First-principles data

Compound, Space group, Theory, Remark, Enthalpy of mixing ΔH_mix from the Amm2 end members Pb2Sn2Se3Te and Ge2Sn2Se3Te [meV atom⁻¹]
orthorhombic PbGeSn2Se3Te, "Amm2, #38", HSE06, doubtful: it includes the strain energy of another functional's geometry, -6.559